According to DFT (r2SCAN), Ag incorporated on the Hf sublattice in monoclinic hafnium oxide (charge state +1) has an O Bader charge averaged over 2 atoms located 2.0 Å from the center of the defect of -1.00 e, an average Bader charge of 2 O atoms 2.1 Å from the defect center (lower-valued of 2 types at that distance) of -1.15 e, a Bader charge of one O atom 2.1 Å from the defect center (higher value of the 2 types at that distance) of -1.04 e, a Bader charge of one O atom 2.2 Å from the defect center of -1.15 e, a Bader charge of one O atom 2.8 Å from the defect center of -1.29 e and a Bader charge of one Hf atom 3.2 Å from the defect center of 2.65 e. According to DFT (r2SCAN), Mg on Zr's site next to Nb on Zr's site in monoclinic ZrO2 (P21/c) (charge -1) has a Bader charge of one O atom 3.0 Å from the defect center of -1.33 e, a Bader charge of one O atom 3.2 Å from the defect center of -1.32 e, a Bader charge of one O atom 3.6 Å from the defect center of -1.32 e, a Bader charge of one O atom 3.9 Å from the defect center of -1.35 e, an O Bader charge averaged over 2 atoms located 4.1 Å from the center of the defect of -1.36 e and a Bader charge of one Zr atom 4.3 Å from the defect center of 2.65 e. According to DFT (r2SCAN), a pair made of C incorporated on the O sublattice and K in an interstitial position in quartz (silica) (P3₂21, trigonal) (charge state -1) has a Bader charge of one O atom 3.7 Å from the defect center of -1.61 e, a Bader charge of one Si atom 4.2 Å from the defect center of 3.23 e, a Bader charge of one O atom 4.2 Å from the defect center of -1.62 e, a Bader charge of one Si atom 4.4 Å from the defect center of 3.11 e, a Bader charge of one Si atom 4.5 Å from the defect center of 3.11 e and a Bader charge of one O atom 4.7 Å from the defect center of -1.60 e. According to DFT (r2SCAN), a pair made of N incorporated on the O sublattice and Y incorporated on the Hf sublattice in ordered Hf₀.₅Zr₀.₅O₂ (Pc, monoclinic) (+2 charge state, polar o-phase, Hf and Zr ordered on alternate (001) planes, O site with O–Zr = 2.04–2.16 Å (×2) and O–Hf = 2.13 Å (×1)) has a Bader charge of one O atom 2.7 Å from the defect center of -1.35 e, a Bader charge of one O atom 2.8 Å from the defect center of -0.90 e, a Bader charge of one O atom 2.9 Å from the defect center of -1.33 e, a Bader charge of one O atom 3.0 Å from the defect center of -1.34 e, a Bader charge of one O atom 3.2 Å from the defect center of -1.34 e and a Bader charge of one O atom 3.3 Å from the defect center of -1.32 e. At the r2SCAN on r2SCAN+rVV10 geometries level, a surface O atom (bonded to 2 Al; 4.9 Å below the adsorbate-free surface's top heavy atom) beside reacted Mo(NtBu)2(NMe2)2 (turned into C12H31MoN4 (with H from the slab, on O)) on amorphous Al2O3 with 7.2 OH per nm² (coverage 0.45 per nm²) (remark: one small patch, and a learned potential made the glass; the surface is metastable, as it has a lower form; other products may be lower) shows a ground-state Bader charge of O of -1.64 e and a Bader charge on O in the core-hole state, including the charge of the hole of -0.91 e. At the DFT (r2SCAN) level, a pair made of Sr incorporated on the La sublattice and an O vacancy in A-type lanthanum oxide (charge +1, on the O site with 4 La at 2.37 to 2.45 Å, atom: O with 6 La at 2.51 to 2.83 Å, 5.0 Å from the defect) shows a ground-state Bader charge of O of -1.42 e and a defect-induced change in the Bader charge on oxygen of 0.02 e.